Calculated properties

| Formula | Symmetry | Theory | Density of states within about 0.4 eV of the Fermi level [states/eV per atom] |
|---|---|---|---|
| Cu8S7Se | P3m1 | LDA | 0.709 |